First-principles data

Compound; System; Method; Remark; Si-Si distance in the transition state (breaking bond) [Å]; Magnitude of the transition state's imaginary frequency (rigid slab) [cm-1]; Net Bader charge on the adsorbate in the transition state [e]; Zero-point correction to the forward barrier [eV]
Si₃H₈* → SiH₃SiH₂* + SiH₃* on Si-terminated Mo₃Si(110) with 3.7 PF₃ nm⁻² preadsorbed; 1.35 nm² surface supercell; rev-vdW-DF2; the layer rearranges into a higher form than its reference, and a lower one may exist; 2.77; 227; -0.31; -0.06
the reaction Si3H8* → SiH3SiH2* + SiH3* on Co/Si-terminated CoSi(100) precovered with 1.9 (EtCp) per nm²; 1.56 nm² cell; rev-vdW-DF2; -; 3.46; 127; -0.03; -0.01